Simulation summary

α-quartz SiO2(0001) with 9.7 F per nm², etch step (*O)SiF3 + F(g) → *O• + SiF4(g) (F• breaking the last Si-O back bond, from the Si side; once the site has reacted with 1 HF), 1.44 nm² cell
functional: r2SCAN+rVV10
remark: this method missed its lab check on barriers; semilocal DFT tends to lower or remove radicals' barriers
activation energy from the adsorbed state: 0.19 eV
energy of the transition state relative to the isolated reactants: 0.06 eV
E$_{TS}$ − E$_{products}$(ads): 1.17 eV
highest overall barrier between any state and a later state, with the desorption step counted: 0.49 eV

(2×1) Ge(100) with Br on every dimer atom, one each, etch step (*Ge)2(*GeBr)GeBr + Cl(g) → (*Ge)2GeBrCl + *GeBr• (Cl• breaking the Ge-Ge dimer bond), A = 1.28 nm² per surface cell
functional: RPBE//r2SCAN+rVV10
remark: r2SCAN+rVV10 missed its lab check on barriers; a barrierless path may exist; its electronic state is in doubt; semilocal DFT tends to lower or remove radicals' barriers
energy barrier from the start of the reaction path: 0.17 eV
overall activation energy, taken as the largest climb from any state to a later one: 0.19 eV